stannite Cu₂CdGeSe₄ ((001) biaxial strain, ε = -3.6%) was studied in DFT-LDA, where its calculated band-gap energy equals 0.00 eV. In the lab, unstrained Cu2CdGeSe4 (stannite, I-42m) shows a band gap of 1.29 eV (300 K, indirect).

Within DFT (PBE), an isolated sheet of As₂Se₃ is found to have an a-axis lattice constant of 3.775 Å, a b-axis lattice constant of 9.707 Å, a mean NN distance of 2.520 Å, a thickness d from the bottommost to the topmost atom of 5.784 Å, a distance from selenium to the closest atom in its first coordination shell of 2.435 Å and a d_max from Se to its first coordination shell of 2.830 Å.